{"compound": "As2 Se3", "space_group": "C2/m", "system": "uniaxial [010] strain of +2%", "method": "r2SCAN+D3(BJ)", "energy relative to the unstrained cell [meV/atom]": 2.657, "uniaxial stress, positive in tension [GPa]": 1.770}
{"compound": "Ag4 Cu4 Ru1", "space_group": "I4/mmm", "method": "SOGGA11", "magnetic moment [μB/atom]": 0.03}